r2SCAN+rVV10 gives the reaction [C2H3O2]* + Ru(dmbd)(CO)3 → [C2H3O2]Ru(dmbd)(CO)2* + CO (Ru(dmbd)(CO)3 = tricarbonyl(2,3-dimethylbutadiene)ruthenium) at a full inhibitor layer of acetic acid (bound by AcOH → C2H3O2* + ½ H2; 6.7 per nm²), less one molecule per cell, on bare (111) face of copper (in-plane cell area 1.48 nm²) (remark: an unconfirmed saddle) a reacting Ru–O bond distance at the saddle point of 2.65 Å and a reacting Ru–C bond distance at the saddle point of 2.46 Å.